Simulation summary

Task: estimate the RPBE on rescaled rev-vdW-DF2 geometries result for H diffusion into the Rh(100) surface (6 H adatoms per cell (10.4 per nm²), the least tightly bound one going from its lowest-energy absorbed state up to 2.15 Å deep to the lowest-energy one 2.15–4.3 Å deep, the rest staying on the surface) (remark: not checked against measurements; the saddle leads to a state with another adatom moved).
Answer: overall activation barrier E_a (not ZPE-corrected) 0.33 eV

Q: What does r2SCAN give for a free-standing 0.97 nm diameter [10-10] nanowire of TaSi2 in P6222 (42 atoms per repeat, as Ta14Si28) (remark: partly reconstructed from the ideal cut)?
A: The mean change in bond length after relaxation, relative to the as-cut structure is -0.6 % and the max. NW cross-sectional width (nucleus to nucleus) is 8.5 Å.

Task: estimate the rev-vdW-DF2//r²SCAN+rVV10 result for the etch step (*O)SiF3 + HCl(g) + H2O(g) → *OH + H2O(g) + SiClF3(g) (HCl breaking the last Si-O back bond, with H2O as the proton's relay; once the site has reacted with 2 HF) on OH-terminated a-SiO2, 4.1 OH/nm² (Si site with initial d(Si–F) = 1.56, 1.57, 1.57 Å and d(Si–O) = 1.60 Å, 1.45 nm² supercell) (remark: r2SCAN+rVV10 missed its lab check on barriers; one patch of a glass that a learned potential made; one site of one small amorphous model; the surface is metastable, as it has a lower form).
Answer: forward activation barrier starting from the adsorbed reactant 0.92 eV, energy of the TS referenced to the separated reactants 0.00 eV, reverse barrier from the adsorbed products 0.34 eV and largest cumulative energy rise from any state to a later one on the reaction and desorption pathway 1.17 eV

Q: What does ωB97M-V/SMD//B3LYP-D4 give for the first intermediate in the aqueous cleavage of the Si-O bond of Si(OSi(OH)3)2F-OSi(OH)3 (a cluster model of SiO2) by OH⁻ (3 further explicit waters, etchant at 1 mol/L, associative path; at this point: adduct)?
A: The Si(central)–O(leaving) Wiberg index is 0.69, the IAO-derived charge of the silicon center is 1.95 e and the q_IAO(leaving O) is -1.02 e.

Q: What does ωB97M-V/SMD//B3LYP-D4 with 12 explicit outer waters give for the deprotonation of [Cr(CH3N5)(OH)(H2O)4]²⁺ in water to give [Cr(CH3N5)(OH)2(H2O)3]⁺ and H⁺ (ligand, in any protonation state: 5-aminotetrazolate) (remark: this method missed its lab check; the method's mean absolute error on like measurements is 1.6 log units)?
A: The −log K_a at 25 °C is 6.2 and the ΔG°_rxn(25 °C) is 35.1 kJ mol⁻¹.

Q: What does HSE06 give for the Zn_Al–V_Al pair in sapphire (Al2O3) (energetically preferred configuration in each charge state) (remark: not checked against measurements)?
A: The relaxation volume at charge -2, Fermi level at the top of the valence band is 10.2 Å^3 and the defect relaxation volume in charge state -2 at E_F = E_CBM is -6.2 Å^3.

Task: estimate the r²SCAN on HSE06 geometries result for Lu_Hf in monoclinic HfO2 in #14 (charge +1, spin 1, about C1 symmetry, nucleus: O with 3 Hf at 2.05 to 2.17 Å, 3.86 Å from the atom with the most spin) (remark: a lower, rearranged state exists).
Answer: oxygen-17 quadrupole coupling constant (QCC) -2.51 MHz and spin density integrated over the atom's Voronoi cell 0.157 electrons

Task: estimate the RPBE on r²SCAN geometries result for vacancy-mediated migration of Na in tetragonal IrO2 in #136 (occupying the Ir lattice site, associated with a missing Ir atom) (remark: the same calculation in r2SCAN missed its lab check; a structure wasn't relaxed in its final electronic state; a saddle isn't fully relaxed).
Answer: diffusion activation energy at constant vacancy concentration 3.50 eV